First-principles data

With r²SCAN+rVV10, we obtain for a tungsten(110)/Ti-ended calcium titanate (010) stack an interlayer distance at the interface of 1.57 Å.
With r²SCAN+rVV10, we obtain for cobalt aluminide (100) on an YNiSb(100) substrate (remark: this method failed a lab check: work of separation) a work per unit area to separate the interface into two free surfaces of 3.54 J m⁻².